Relaxed structures from a DFT study of SiH3SiH2 adsorbed on Si-terminated CoSi2(111) precovered with 5.4 Co per nm²

They can include metastable forms and reference structures, such as a clean host or a free molecule. Learned potentials proposed many of the starting structures, and made any amorphous part.

A slab (Co42H5Si74), relaxed in rev-vdW-DF2 with the first 54 atoms held:
121
Lattice="11.3475 0 0 -5.6737 9.8272 0 0 0 27.5" pbc="T T F"
Si 0 2.184 6
Si 3.783 2.184 6
Si 7.565 2.184 6
Si -1.891 5.46 6
Si 1.891 5.46 6
Si 5.674 5.46 6
Si -3.782 8.735 6
Si 0 8.735 6
Si 3.783 8.735 6
Co 1.891 1.092 6.772
Co 5.674 1.092 6.772
Co 9.456 1.092 6.772
Co 0 4.368 6.772
Co 3.783 4.368 6.772
Co 7.565 4.368 6.772
Co -1.891 7.643 6.772
Co 1.891 7.643 6.772
Co 5.674 7.643 6.772
Si 0 0 7.544
Si 3.783 0 7.544
Si 7.565 0 7.544
Si -1.891 3.276 7.544
Si 1.891 3.276 7.544
Si 5.674 3.276 7.544
Si -3.783 6.552 7.544
Si 0 6.552 7.544
Si 3.783 6.552 7.544
Si 1.891 1.092 9.088
Si 5.674 1.092 9.088
Si 9.456 1.092 9.088
Si 0 4.368 9.088
Si 3.783 4.368 9.088
Si 7.565 4.368 9.088
Si -1.891 7.643 9.088
Si 1.891 7.643 9.088
Si 5.674 7.643 9.088
Co 0 0 9.861
Co 3.783 0 9.861
Co 7.565 0 9.861
Co -1.891 3.276 9.861
Co 1.891 3.276 9.861
Co 5.674 3.276 9.861
Co -3.783 6.552 9.861
Co 0 6.552 9.861
Co 3.783 6.552 9.861
Si 0 2.184 10.633
Si 3.783 2.184 10.633
Si 7.565 2.184 10.633
Si -1.891 5.46 10.633
Si 1.891 5.46 10.633
Si 5.674 5.46 10.633
Si -3.782 8.735 10.633
Si 0 8.735 10.633
Si 3.783 8.735 10.633
Si -1.866 3.261 12.189
Si 1.912 3.257 12.169
Si 5.697 3.26 12.189
Si -3.758 6.539 12.189
Si 0.019 6.533 12.178
Si 3.808 6.537 12.176
Si -5.648 9.818 12.169
Si -1.869 9.814 12.174
Si 1.916 9.82 12.178
Co 1.911 5.434 12.939
Co 0.014 8.727 12.935
Co 3.814 8.732 12.939
Co 0.024 2.17 12.964
Co 3.793 2.166 12.952
Co 7.59 2.171 12.957
Co -1.868 5.444 12.957
Co 5.696 5.447 12.956
Co -3.762 8.735 12.952
Si 5.701 1.087 13.745
Si 3.811 4.361 13.744
Si 7.586 4.356 13.729
Si -1.873 7.622 13.745
Si 1.902 7.637 13.712
Si 5.693 7.622 13.744
Si 1.904 1.084 13.772
Si 9.465 1.086 13.761
Si 0.009 4.362 13.761
Si 0.041 2.16 15.198
Si 3.764 2.156 15.181
Si 1.914 5.499 15.171
Si 0.028 8.719 15.195
Si 3.759 8.695 15.171
Si -3.768 8.765 15.181
Si 7.594 2.135 15.266
Si -1.835 5.458 15.266
Si 5.682 5.455 15.262
Co 7.594 4.35 16.04
Co 9.48 1.034 16.101
Co 1.892 1.091 16.147
Co 5.699 1.054 16.061
Co 0.062 4.376 16.1
Co 3.777 4.368 16.067
Co -1.846 7.64 16.061
Co 1.882 7.649 16.056
Co 5.671 7.648 16.067
Si 5.755 3.296 16.779
Si 9.429 3.292 16.766
Si 3.863 6.505 16.773
Si 7.588 6.47 16.779
Si 7.572 0.065 16.88
Si -0.054 6.512 16.88
Si -1.867 9.813 17.014
Si 1.917 3.27 17.194
Si -5.655 9.807 17.193
Co -0.058 2.217 17.401
Co 3.887 2.219 17.37
Co -3.761 8.627 17.371
Co 1.911 5.511 17.487
Co 3.749 8.692 17.488
Co 0.065 8.697 17.583
Si 2.016 7.572 18.489
H -0.698 9.14 18.939
H 2.102 5.965 19.018
H 3.45 8.299 19.019
Si 0.448 8.475 19.909
H -0.343 7.509 20.723
H 0.888 9.641 20.726

A slab (Co42H5Si74), relaxed in rev-vdW-DF2 with the first 54 atoms held:
121
Lattice="11.3475 0 0 -5.6737 9.8272 0 0 0 27.5" pbc="T T F"
Si 0 2.184 6
Si 3.783 2.184 6
Si 7.565 2.184 6
Si -1.891 5.46 6
Si 1.891 5.46 6
Si 5.674 5.46 6
Si -3.782 8.735 6
Si 0 8.735 6
Si 3.783 8.735 6
Co 1.891 1.092 6.772
Co 5.674 1.092 6.772
Co 9.456 1.092 6.772
Co 0 4.368 6.772
Co 3.783 4.368 6.772
Co 7.565 4.368 6.772
Co -1.891 7.643 6.772
Co 1.891 7.643 6.772
Co 5.674 7.643 6.772
Si 0 0 7.544
Si 3.783 0 7.544
Si 7.565 0 7.544
Si -1.891 3.276 7.544
Si 1.891 3.276 7.544
Si 5.674 3.276 7.544
Si -3.783 6.552 7.544
Si 0 6.552 7.544
Si 3.783 6.552 7.544
Si 1.891 1.092 9.088
Si 5.674 1.092 9.088
Si 9.456 1.092 9.088
Si 0 4.368 9.088
Si 3.783 4.368 9.088
Si 7.565 4.368 9.088
Si -1.891 7.643 9.088
Si 1.891 7.643 9.088
Si 5.674 7.643 9.088
Co 0 0 9.861
Co 3.783 0 9.861
Co 7.565 0 9.861
Co -1.891 3.276 9.861
Co 1.891 3.276 9.861
Co 5.674 3.276 9.861
Co -3.783 6.552 9.861
Co 0 6.552 9.861
Co 3.783 6.552 9.861
Si 0 2.184 10.633
Si 3.783 2.184 10.633
Si 7.565 2.184 10.633
Si -1.891 5.46 10.633
Si 1.891 5.46 10.633
Si 5.674 5.46 10.633
Si -3.782 8.735 10.633
Si 0 8.735 10.633
Si 3.783 8.735 10.633
Si 1.912 3.248 12.174
Si -1.873 3.259 12.19
Si 5.702 3.26 12.192
Si -3.76 6.532 12.191
Si 0.016 6.538 12.177
Si 3.811 6.539 12.179
Si -5.643 9.818 12.174
Si -1.878 9.818 12.172
Si 1.915 9.823 12.179
Co 1.911 5.431 12.922
Co 0.009 8.737 12.929
Co 3.815 8.738 12.93
Co 0.022 2.167 12.957
Co 3.799 2.168 12.955
Co 7.585 2.167 12.974
Co -1.871 5.447 12.958
Co 5.693 5.448 12.958
Co -3.763 8.72 12.954
Si 0.004 4.357 13.748
Si 3.813 4.356 13.746
Si 1.908 7.636 13.683
Si 1.91 1.068 13.75
Si 5.695 1.093 13.769
Si 9.468 1.094 13.771
Si 7.582 4.356 13.762
Si -1.875 7.625 13.75
Si 5.694 7.624 13.751
Si 1.914 5.477 15.145
Si 0.05 2.155 15.2
Si 3.772 2.155 15.198
Si -3.764 8.717 15.22
Si 0.048 8.717 15.159
Si 3.773 8.713 15.158
Si 7.588 2.155 15.3
Si -1.856 5.449 15.275
Si 5.686 5.448 15.278
Co 1.911 7.628 15.978
Co 1.914 1.024 16.104
Co 5.669 1.078 16.108
Co 9.507 1.073 16.113
Co 0.029 4.35 16.07
Co 7.591 4.35 16.087
Co 3.799 4.35 16.066
Co -1.857 7.647 16.068
Co 5.681 7.648 16.072
Si 7.584 0.054 16.825
Si -1.894 3.285 16.834
Si 5.72 3.289 16.83
Si 3.873 6.492 16.846
Si 7.585 6.506 16.752
Si 1.915 3.328 16.893
Si -0.052 6.491 16.853
Si -1.829 9.77 17.109
Si 5.658 9.764 17.117
Co 1.912 5.531 17.378
Co 0.092 8.669 17.396
Co 3.729 8.671 17.395
Co 0.056 2.154 17.515
Co 3.775 2.158 17.514
Co -3.756 8.659 17.595
Si 1.916 1.24 18.536
H -3.772 7.817 18.948
H 0.544 2.185 19.041
H 3.286 2.183 19.041
Si -3.761 9.2 19.883
H -4.991 9.018 20.707
H -2.535 9.01 20.71
